Calculated properties

amorphous InGaZnO4, O atom (neighbours Ga at 1.97 Å (which has 4 O), Ga at 1.99 Å (4 O), Ga at 2.02 Å (4 O), Zn at 2.20 Å (5 O); 2.43 Å from the defect) at an O vacancy (charge +2; the missing O was bonded to 1 Ga and 2 Zn; nearest metals Zn at 1.9 Å, Ga at 2.1 Å, Zn at 2.6 Å, Zn at 2.8 Å and Zn at 3.3 Å) by r²SCAN (remark: not checked against measurements; a learned potential made the glass; without the cell's charged background, about 0.2 eV higher per unit of positive charge; with the core hole its sign may differ) → initial-state O 1s core-level shift (CLS) from the mean O binding energy in the defect-free film 0.94 eV, O 1s binding energy shift without final-state effects, relative to the same atom in the absence of the defect 1.05 eV